First-principles data

[r2SCAN] Bi atom at a Σ9 [11̄0] asymmetric tilt boundary with (111)/(1̄1̄5) boundary planes in fcc Cu, one solute atom per 1.00 nm² (remark: not checked against measurements): segregation energy to the free surface, referenced to a substitutional solute in bulk Cu, most favourable site on either fracture surface (negative favours segregation) = -3.10 eV
[r²SCAN+rVV10] interfacial Mg in a coherent heterostructure of Cu(111) and two h-BN layers, one solute atom per 0.66 nm², matched at 1:1 surface cells, rotated by 0°, BN strained by 0.7% and 0.7% (remark: not checked against measurements; an idealized interface, with no sites tried inside the BN): surface segregation energy, substitutional solute in bulk Cu to the Cu fracture surface, negative if bound = -0.69 eV
[r2SCAN] Ir at the coincidence interface of Cu(111) with Ru(0001), one solute atom per 0.72 nm², matched at 13:12 surface cells, rotated by 16.1°, Ru strained by -2.7% and -2.7% (remark: not checked against measurements; an idealized interface, with no sites tried inside the Ru; the conductor would break within itself first): solute energy on the Ru cleavage surface minus that on a substitutional site in bulk Cu (negative means segregation) = 1.27 eV
[r2SCAN] Pb at the Cu(111)/β-Si₃N₄(0001) coincidence interface, one solute atom per 0.50 nm², matched at 9:1 surface cells, rotated by 0°, Si3N4 strained by -0.3% and -0.3% (remark: not checked against measurements; an idealized interface, with no sites tried inside the Si3N4; the conductor would break within itself first; the fracture surfaces are metastable; includes a transfer of charge that parted faces wouldn't have): free-surface segregation energy, solute on the Si₃N₄ fracture surface, referenced to a substitutional site in bulk copper (negative if bound) = -2.49 eV
[r2SCAN] F at the coincidence interface of Cu(111) with Ti(0001), one solute atom per 0.66 nm², matched at 4:3 surface cells, rotated by 30°, Ti strained by -0.6% and -0.6% (remark: not checked against measurements; an idealized interface, with no sites tried inside the Ti; the conductor would break within itself first): surface segregation energy, substitutional solute in bulk Cu to the Cu fracture surface, negative if bound = -2.42 eV